PET-MAD-S 1.6 (machine-learned potential) predicts that neutral H_i in NiPt4Ca2Ge3 (space group P-4m2) (30 atoms per supercell, pure elements as reference) has a defect formation energy of -0.09 eV. SevenNet-0 (machine-learned potential) predicts that ZnNiIrSr (space group R3m) (remark: without LO-TO splitting) has a maximum zone-center phonon frequency (no LO-TO splitting) of 227 cm⁻¹. r2SCAN+SOC predicts that the (100) surface of Mg2Ag2In (space group P4/mbm) (3.8 Å film) has a computed E_g of 0.00 eV. EAM (force field) predicts that a (11-20) slab of CuNi5 (space group P-6m2) (thickness t = 6.1 Å) has an E_surf of 3.25 J/m².